Simulation summary

crystal, symmetry, case, method, result
Hf2ZrC2, R-3m, "Nb substituting for Zr, 1 in 7", DFT (r2SCAN), DOS within ~0.4 eV of EF 0.455 states/eV per atom
ScTe₃, -, nanosheet, DFT (LDA), DOS within ~0.4 eV of EF 0.296 states/eV per atom
monoclinic Zr₈C₃N₅, "Cm, no. 8", -, r²SCAN+rVV10, DOS within ~0.4 eV of EF 0.248 states/eV per atom
Fe7Ir, I4/mmm, "neutral Fe-on-Ir antisite, 32-atom cell", MS-B86bl, DOS within ~0.4 eV of EF 0.805 states/eV per atom; electron spin polarization in an energy window around EF 21.45 %; total spin moment ms of the cell 72.02 μB; largest local spin magnetic moment μ_spin 2.576 μB
CsCl-type CoSi, Pm-3m, "Au substituting for Co, 12.5% Au", DFT-PBEsol, DOS within ~0.4 eV of EF 0.823 states/eV per atom; electron spin polarization in an energy window around EF -12.04 %; total spin moment ms of the cell 1.136 μB; largest local spin magnetic moment μ_spin 0.192 μB
Ti2NbMo3, C2, -, BEEF-vdW, DOS within ~0.4 eV of EF 0.963 states/eV per atom
Y3Rh2, R-3, "neutral H interstitial, 30-atom cell", DFT (r2SCAN), DOS within ~0.4 eV of EF 0.614 states/eV per atom
La2PtAl3, R-3m, -, SCAN, DOS within ~0.4 eV of EF 0.539 states/eV per atom
B2 VRu, -, "substitutional Sc on the vanadium site, 1 out of 16", HSE12, DOS within ~0.4 eV of EF 0.817 states/eV per atom
tetragonal Sc₂NiAl₈, "P4/mmm, no. 123", "substitutional Lu on the Sc site, 1 out of 8", r²SCAN+SOC, DOS within ~0.4 eV of EF 0.301 states/eV per atom
cubic CuNi₅Se₈, "F4̄3m, no. 216", "substitutional Sn on the Ni site (4-fold site), Sn doping level: 5%", BEEF-vdW, DOS within ~0.4 eV of EF 0.689 states/eV per atom
tetragonal HfGaAl, "P4/nmm, no. 129", "substitutional Si on the Ga site, 1 out of 8", hybrid DFT (HSE06), DOS within ~0.4 eV of EF 0.338 states/eV per atom
phi-AgIn₂, "I4/mcm, no. 140", "substitutional Ca on the In site, 1 out of 16", DFT (r2SCAN), DOS within ~0.4 eV of EF 0.366 states/eV per atom
orthorhombic Hf₃ZnO, "Cmcm, no. 63", "substitutional In on the Zn site, 1 out of 6", hybrid DFT (HSE06), DOS within ~0.4 eV of EF 0.392 states/eV per atom
In3PSb2, P-3m1, "Ge substituting for P, 1 in 4", DFT (r2SCAN), DOS within ~0.4 eV of EF 0.483 states/eV per atom
trigonal Nb₂W₂S₇Se, "P3m1, no. 156", -, rev-vdW-DF2, DOS within ~0.4 eV of EF 0.383 states/eV per atom
rhombohedral Ca₃TaNb₃N₈, "R3̄m, no. 166", -, SCAN+rVV10, DOS within ~0.4 eV of EF 0.242 states/eV per atom
Zr4GaSnN2, P-6m2, "neutral Ga-on-Zr antisite (site 1 of 2), 32-atom cell", optB88-vdW, DOS within ~0.4 eV of EF 0.420 states/eV per atom
Ti4AlSiC2, P-6m2, -, DFT (r2SCAN), DOS within ~0.4 eV of EF 0.377 states/eV per atom
Pd2Au5Ag, Pbam, "Cu substituting for Au (site 1 of 3), 1 in 20", r²SCAN+SOC, DOS within ~0.4 eV of EF 0.329 states/eV per atom
Mg3NbCo8, P3m1, "neutral Mg vacancy (next to 12 Co, 1 Mg and 3 Nb), 36-atom cell", DFT (r2SCAN), DOS within ~0.4 eV of EF 0.821 states/eV per atom; electron spin polarization in an energy window around EF -46.64 %; largest local spin magnetic moment μ_spin 1.855 μB
tetragonal SrLa₄, "I4/mmm, no. 139", "substitutional Y on the Sr site, 1 out of 5", DFT (r2SCAN), DOS within ~0.4 eV of EF 1.518 states/eV per atom
Cu2HfP2, C2/m, -, DFT (r2SCAN), DOS within ~0.4 eV of EF 0.129 states/eV per atom
orthorhombic NbRhNi₂, "Pmmn, no. 59", -, HSEsol, DOS within ~0.4 eV of EF 0.346 states/eV per atom